Simulation summary

Within transition-state theory on optB88-vdW//r2SCAN+rVV10, the reaction O-H* + Ru(EtCp)2 → O-Ru(EtCp)* + EtCpH (Ru(EtCp)2 = bis(ethylcyclopentadienyl)ruthenium) at a full inhibitor layer of acetic acid (bound by AcOH + OH* → C2H3O2* + H2O; 5.4 per nm²), less one molecule per cell, on amorphous Al2O3 with 7.2 OH/nm² (1.11 nm² cell, gas at 10 Pa) (remark: not checked against measurements; one patch of a glass that a learned potential made; the reference layer relaxed to a lower form; the slab has a lower form; with estimated vibrations) is found to have a log10 of the desorption rate constant of the gaseous product in s⁻¹ at 250 °C of 12.4.
B on O's site in monoclinic ZrO2 (P21/c) (on the 4e site with 3 Zr + 1 O neighbours at a mean 2.21 Å) was studied in HSE, where its nearest-neighbour distance dNN of B (neighbour: O), charge -1 equals 1.51 angstrom, its B dopant offset from the lattice site at q = -1 equals 1.21 angstrom, its nearest-neighbour distance dNN of B (neighbour: Zr), charge -3 equals 2.17 angstrom and its B dopant offset from the lattice site at q = -3 equals 0.99 angstrom.
An O atom (bonded to 2 Ga and 1 Zn; 2.00 Å from the defect) at an O vacancy (charge +2; the missing O was bonded to 2 Ga and 1 Zn; nearest metals Ga at 1.6 Å, Zn at 1.9 Å, Zn at 2.5 Å, Ga at 2.8 Å and Zn at 3.1 Å) in InGaZnO4 (amorphous) was studied in r²SCAN (remark: not checked against measurements; a learned potential made the glass; includes a lasting rearrangement of the glass; without the cell's charged background, about 0.2 eV higher per unit of positive charge; with the core hole its sign may differ), where its initial-state O 1s core-level binding energy shift relative to the O average in the defect-free film equals 0.57 eV and its ΔEB(O 1s, initial state) with respect to the same site in the defect-free cell equals 1.17 eV.
One impact of a neutral 15 eV He atom on bare W(100) (incident along the normal, on a line that passes 1.65 Å from W at the top and 1.80 Å from W at the top, slab at 0 K) was studied in r2SCAN molecular dynamics (remark: one trajectory, not a mean), where its maximum depth d_max of He below the topmost host atom (negative above it) equals 0.47 angstrom, its distance of closest approach between the projectile and any W atom equals 1.17 angstrom and its maximum W recoil energy in the slab equals 0.99 eV.
a 180° domain wall of (100) orientation in HfO2 in its polar orthorhombic Pca2_1 structure (with the tetragonal pattern kept and the polar layers in register) was studied in LDA on r2SCAN+rVV10 geometries (remark: not checked against measurements), where its σDW equals 266.5 mJ/m² and its activation energy for concerted one-step motion of the full wall with oxygen crossing the cation plane equals 918.3 mJ/m².
He migration by the interstitial mechanism in fcc Ir (Fm-3m) (path: the lowest for long-range travel) was studied in GGA-PBEsol (remark: this method missed its lab check), where its activation energy for migration under hydrostatic strain, volume change -1.5% equals 0.219 eV, its activation energy for migration under hydrostatic strain, volume change +1.5% equals 0.165 eV, its migration energy at -2% biaxial strain in the (111) plane for the most favorable orientation equals 0.108 eV, its migration energy at +2% biaxial strain in the (111) plane for the most favorable orientation equals 0.067 eV, its migration energy at -1% strain under uniaxial stress along [100], most favorable orientation equals 0.182 eV and its migration energy at +1% strain under uniaxial stress along [100], most favorable orientation equals 0.174 eV.
Within r²SCAN, a substitutional Ag impurity at the In site in bixbyite In2O3 (charge 0, on the In site with 6 O at 2.13 to 2.23 Å) is found to have a ⟨q_Bader⟩ over 2 In atoms at 3.7 Å from the defect centre of 1.94 e, an In Bader charge (one atom, 3.8 Å from the defect center) of 1.93 e and a ⟨q_Bader⟩ over 2 In atoms at 3.9 Å from the defect centre of 1.93 e.
Within dielectric-dependent range-separated hybrid r2SCAN, Sb_Se defect in a free-standing 1T-PtSe2 monolayer is found to have a highest thermodynamically stable charge state of 1 e and a most negative stable charge state of -1 e.
SnO2 (P42/mnm) with Mo on 2.08% of the Sn sites (5.7×10²⁰ cm⁻³) (periodic array of neutral dopants, at the undoped r2SCAN lattice, no spin-orbit coupling) was studied in TASK on r2SCAN geometries (remark: not checked against measurements), where its mean energy of the majority-spin Mo d level in the conduction band (above the valence band edge) equals 3.06 eV, its bottom of the majority-spin Mo d level in the conduction band (above the valence band edge) equals 3.05 eV, its top of the majority-spin Mo d level in the conduction band (above the valence band edge) equals 3.06 eV, its filling of the majority-spin Mo d level in the conduction band equals 0.0 % and its share on Mo of the majority-spin Mo d level in the conduction band equals 77 %.
Within rev-vdW-DF2, the decomposition of chemisorbed or physisorbed CHOH to surface-bound COH and H on N/Ti-terminated TiN(100) (remark: this method missed its lab check) is found to have a forward barrier Ea,fwd, referenced to the adsorbed reactant of 1.25 eV.
Within GGA-PBEsol, α-PbO2-type TiO2 with 2 Ga for Ti and 2 Cl for O in 8 formula units (lowest arrangement found, stress-free) (remark: the same calculation in r2SCAN+rVV10 missed its lab check; the α-PbO2-type cell is partly reconstructed; these methods wrongly put other TiO2 phases below rutile; the α-PbO2-type cell's phonons weren't tested) is found to have a total energy referenced to the rutile polymorph of 17.5 meV per formula unit.
A C atom (bonded to N and 2 C; C-N 1.37 Å, C-C 1.39 to 1.40 Å) of intact adsorbed benzotriazole on dried a-SiO2 with strained, exposed Si atoms and 1.4 free OH groups per nm² (coverage 0.69 per nm²) was studied in r2SCAN on r2SCAN+rVV10 geometries (remark: one small patch, and a learned potential made the glass; the surface is metastable, as it has a lower form), where its C Bader charge (ground state) equals 0.52 e, its Bader charge on C in the core-hole state, including the charge of the hole equals -0.80 e and its core-hole-induced increase in the adsorbate's Bader electron count (overestimates CT) equals 0.10.
MoOCl4 adsorbed on a full inhibitor layer of trimethoxy(propyl)silane (bound by Si(nPr)(OMe)3 → SiC5H13O2* + CH2O* + ½ H2; 2.0 per nm²), less one molecule per cell, on clean Mo(110) surface (1.54 nm² cell, gas at 10 Pa) was studied in transition-state theory on rev-vdW-DF2//r2SCAN+rVV10 (remark: not checked against measurements; its electronic state is in doubt; with estimated vibrations), where its base-10 logarithm of the equilibrium fractional coverage of the intact adsorbate at 400 °C, without reactions equals 0.0.
Within harmonic transition-state theory on r2SCAN+rVV10//rev-vdW-DF2, the reaction Ru(CO)2* → Ru(CO)* + CO* on Ru(0001) (remark: the same calculation in rev-vdW-DF2 missed its lab check on barriers) is found to have a log10 of the rate constant of the forward reaction in s⁻¹ at 200 °C of 8.0, a log10 of the rate constant of the forward reaction in s⁻¹ at 300 °C of 9.0, a log10 of the rate constant of the forward reaction in s⁻¹ at 400 °C of 9.7 and a log10 of the reverse rate coefficient in s⁻¹ per surface site at 300 °C, for unit coverages of the reacting species of 10.1.
the gas-phase dissociative electron attachment e⁻ + CH2=C=O → CH2C + O⁻ (parent molecule: ketene) was studied in CCSD(T)//ωB97X-D3(BJ) (remark: not checked against measurements), where its reaction threshold energy from thermochemistry at 0 K equals 5.80 eV.
An In atom (bonded to 5 O; to 6 O without the defect; 2.41 Å from the defect) at an O vacancy (charge +2; the missing O was bonded to 2 In and 2 Zn; nearest metals Zn at 2.3 Å, In at 2.4 Å, Zn at 2.5 Å, In at 2.6 Å and Zn at 3.0 Å) in a-In–Ga–Zn–O with cation ratio In:Ga:Zn = 5:1:6 was studied in LAK on r2SCAN geometries (remark: such values missed their lab check, which had only other elements; a learned potential made the glass), where its nuclear quadrupole interaction constant C_Q(¹¹⁵In) equals 183 MHz.
Within r²SCAN, an O atom (bonded to 4 In; 3.06 Å from the defect) at an O vacancy holding one H (charge +1; as H on metal; the missing O was bonded to 4 In; nearest metals In at 2.1 Å, In at 2.2 Å, In at 2.6 Å, In at 3.0 Å and In at 3.5 Å) in amorphous In-Zn oxide (In:Zn = 2:1) (remark: not checked against measurements; a learned potential made the glass; without the cell's charged background, about 0.2 eV higher per unit of positive charge; with the core hole its sign may differ) is found to have an initial-state O 1s core-level binding energy shift relative to the O average in the defect-free film of 0.10 eV and a ΔEB(O 1s, initial state) with respect to the same site in the defect-free cell of 0.11 eV.
Within harmonic transition-state theory on rev-vdW-DF2, the reaction Al(CH3CH(CH2)CH3)2(Cp)* → Al(CH3CH(CH2)CH3)2* + (Cp)* on Al/Co-terminated CoAl(110) (remark: this method missed its lab check on barriers; the barrier may be too low, as DFT didn't follow the whole path) is found to have a log10 of the rate constant of the forward reaction in s⁻¹ at 200 °C of 6.9, a log10 of the rate constant of the forward reaction in s⁻¹ at 300 °C of 8.1, a log10 of the rate constant of the forward reaction in s⁻¹ at 400 °C of 9.0, a log10 of the reverse rate coefficient in s⁻¹ per surface site at 300 °C, for unit coverages of the reacting species of 6.6 and a log10 of the reaction probability per gas-surface collision at 300 °C of 0.0.
Within r2SCAN with half a core hole, an O atom (neighbours Ga at 1.90 Å (which has 5 O), Zn at 2.16 Å (4 O), In at 2.16 Å (5 O), Zn at 2.17 Å (5 O); 2.49 Å from the defect) at an O vacancy (charge +2; the missing O was bonded to 3 In and 1 Ga; nearest metals In at 2.3 Å, In at 2.3 Å, Ga at 2.5 Å, In at 2.6 Å and In at 3.4 Å) in a-In–Ga–Zn–O with cation ratio In:Ga:Zn = 5:1:3 (1 eV broadening, energy scale calibrated to ZnO's measured peak) (remark: not checked against measurements; a learned potential made the glass) is found to have a σ_peak (O K-edge absorption, 1st of 2 peaks) of 1.29 Mb and an O K-edge XAS peak cross-section (peak 2 of 2) of 0.67 Mb.
the BH2(NH3) + H⁻ channel of DEA to gaseous BH3(NH3) was studied in ωB97M-V//ωB97X-D3(BJ) (remark: not checked against measurements), where its reaction threshold energy from thermochemistry at 0 K equals 3.61 eV.
HfCl4 on the 2×1 reconstructed Si(100) surface terminated by one F per dimer atom (coverage 0.85 per nm², intact) was studied in r2SCAN+rVV10 (remark: not checked against measurements; at best metastable, as a reacted form is lower in r2SCAN+rVV10), where its adsorption energy (negative if bound) equals -0.64 eV.
Within r²SCAN, Cr3Si-type Nb3Al (remark: the lattice has imaginary phonons at 295 K in one or more functionals) is found to have an a-axis length of 5.1843 angstrom. Measurements on it find a = 5.186 Å (Cr3Si type, annealed).
Within HSE06 on r2SCAN geometries, an In atom (neighbours O at 2.05, 2.14, 2.39 and 2.49 Å; nearest metal Ga at 3.24 Å; 2.65 Å from the defect) with the most spin in its sphere at an O vacancy holding one H (charge 0; as H on metal; the missing O was bonded to 2 In and 1 Ga; nearest metals Ga at 1.8 Å, In at 2.3 Å, In at 2.6 Å, In at 3.7 Å and In at 3.7 Å) in amorphous InGaO_x (In/Ga = 1/1) (remark: a learned potential made the glass; it may ionize in a larger cell; this form is never the stable one in HSE06) is found to have a Ns↑ − Ns↓ in the atom's PAW sphere of 0.268 electrons, a p component of the local spin magnetization in the PAW sphere of 0.060 electrons and a d-orbital spin population in the atom's PAW sphere of 0.001 electrons.
Within r2SCAN+rVV10, tetragonal P42/nmc Hf0.5Zr0.5O2 with Ge substituting 6.25% of the cations (clamped to the polar phase's (111) plane at -1% biaxial strain, in its own lowest orientation, one quasi-random Hf15Zr15Ge2O64 cell) (remark: this method missed its lab check; the tetragonal cell is distorted, and is tetragonal only on average) is found to have an energy referenced to the polar Pca21 film of -11.3 meV per formula unit.